Computed values

B2 Ni1 Ti2 [Cmmm, orthorhombic] by r2SCAN → average volume per atom 10.5 Å³/atom
Bi1 Ir1 S3 [Pnma, orthorhombic] by r²SCAN+rVV10 → ΔE_f -0.49 eV per atom
Co3 Mn2 Ni1 Si3 [P6₃/mcm, hexagonal] by r2SCAN → average volume per atom 11.1 Å³/atom
Al2 Cr1 O5 [Cmcm, orthorhombic] by HSE06 → computed E_g 2.60 eV
bismuth oxide (Bi₂O₃) [R3m, rhombohedral] by r2SCAN → computed min. direct gap 2.53 eV; vs experiment: Bi2O3 (β, tetragonal, P-421c): band gap = 2.58 eV
Ba6 Si1 [P2₁/c, monoclinic] by r2SCAN → average volume per atom 55.5 Å³/atom
Co1 Li1 Pb10 Pd10 Zr10 [C222, orthorhombic], (130)-oriented surface by PBEsol → surface formation energy 1.56 J m-2
Co3 Mg1 Zn2 [P6/mmm, hexagonal] by r2SCAN → average volume per atom 13.9 Å³/atom